[r²SCAN on r²SCAN+rVV10 geometries] adsorbate-free Cu (111) facet, surface Cu atom (bonded to 9 Cu, and to Cl of the adsorbate; level with the adsorbate-free surface's top heavy atom; one of 8 alike) beside reacted CCl4 (split into CCl2 (on Cu) and 2 × Cl (on Cu)), at a coverage of 1.14/nm² (remark: other products may be lower): ground-state QTAIM charge of Cu = 0.12 e, Bader charge on core-ionised Cu, counting the hole's positive charge = 0.62 e, max–min spread in initial-state Cu 2p3/2 chemical shifts among like atoms = 0.25 eV